roquesite (CuInS₂) (temperature: 300, mass of: In, mass: 63.5) was studied in Boltzmann equation in the hybrid HSE06, with In's mass set to 63.5, where its direction-averaged lattice thermal conductivity κ_lat at 300 K from the HSE06 phonon BTE with one element's atomic mass altered equals 7.20 W/(m·K), its κL along the highest-κL direction with one element's mass modified (BTE, HSE06, 300 K) equals 7.53 W/(m·K), its phonon thermal conductivity κph in the lowest-κ direction at 300 K, from the Boltzmann equation with the HSE06 hybrid functional and a modified mass for one element equals 7.03 W/(m·K), its lattice thermal conductivity anisotropy ratio κ_max/κ_min at 300 K (BTE, HSE06, one element's mass changed) equals 1.07, its average isotopically pure lattice thermal conductivity at 300 K (BTE, HSE06, atomic mass of one element changed) equals 7.22 W/(m·K) and its average phonon linewidth-to-frequency ratio at 300 K from the HSE06 Boltzmann transport equation with the mass of one element altered equals 3.72 %.
Within DFT (r2SCAN), a (100) slab of irarsite (IrAsS) [P2₁3, #198] is found to have an ionization potential (IP) of 5.19 eV.
cubic LiVAu₆ [Fm3̄m, #225] (double counting: fixed, bands: r2scan, kelvin: 600) was studied in r2SCAN+DMFT at 600 K with a fixed double counting, where its relative resistivity variation (assumed scattering rate 1/τ → 0.1/τ) equals 14 %, its DMFT power factor in the paramagnetic state at 600 K equals 0.2 μW/(cm K²) and its κe(600 K) from paramagnetic DMFT equals 21.0 W/(m·K).
Within hybrid DFT (HSE06), cubic Li₄UO₂N₂ [Im3̄m, #229] is found to have a net spin moment of 0.00 Bohr magnetons per atom.